Formula, Space group, Functional, Result
cubic CeCs2F6K, "Fm-3m, cubic", r²SCAN+U, average Bader volume of Cs 38.7 Å^3; average Bader volume of K 18.2 Å^3; average Bader volume of Ce 17.8 Å^3; average Bader volume of F 18.6 Å^3
tetragonal Br3K5O2Rb2, "I4/mmm, tetragonal", r²SCAN+rVV10, average Bader volume of Rb 30.5 Å^3; average Bader volume of K 21.6 Å^3; average Bader volume of O 20.2 Å^3; average Bader volume of Br 48.2 Å^3
HfNiGa2, Cmcm, DFT-r2SCAN, average Bader volume of Hf 14.4 Å^3; average Bader volume of Ni 14.4 Å^3; average Bader volume of Ga 15.5 Å^3
trigonal ordered MoTe1.5Se0.5, "P3m1, trigonal", r²SCAN+rVV10, average Bader volume of Mo 15.6 Å^3; average Bader volume of Te 29.6 Å^3; average Bader volume of Se 26.0 Å^3
tetragonal Pd5ScSn, "P4/mmm, tetragonal", DFT-r2SCAN, average Bader volume of Sc 9.9 Å^3; average Bader volume of Pd 18.5 Å^3; average Bader volume of Sn 17.3 Å^3
monoclinic Bi5Mg7, "C2/m, monoclinic", r²SCAN+rVV10, average Bader volume of Mg 8.6 Å^3; average Bader volume of Bi 55.5 Å^3
ZrGeF6, P2/c, r²SCAN+rVV10, average Bader volume of Zr 9.3 Å^3; average Bader volume of Ge 15.9 Å^3; average Bader volume of F 13.1 Å^3
Tl2AgRuCl6, C2/m, r²SCAN+rVV10, average Bader volume of Tl 30.4 Å^3; average Bader volume of Ag 18.8 Å^3; average Bader volume of Ru 13.2 Å^3; average Bader volume of Cl 25.8 Å^3
tetragonal RuSc2Zn4, "P4/nmm, tetragonal", DFT-r2SCAN, average Bader volume of Sc 11.4 Å^3; average Bader volume of Ru 20.5 Å^3; average Bader volume of Zn 17.1 Å^3
monoclinic C19H13BrO2, "P21, monoclinic", r²SCAN+rVV10, average Bader volume of C 10.3 Å^3; average Bader volume of H 6.5 Å^3; average Bader volume of O 15.7 Å^3; average Bader volume of Br 36.2 Å^3
orthorhombic BaGaZn2, "Amm2, orthorhombic", DFT-r2SCAN, average Bader volume of Ba 29.2 Å^3; average Bader volume of Zn 20.5 Å^3; average Bader volume of Ga 25.1 Å^3
RaSnF4, P4/nmm, r²SCAN+rVV10, average Bader volume of Ra 26.0 Å^3; average Bader volume of Sn 22.6 Å^3; average Bader volume of F 14.1 Å^3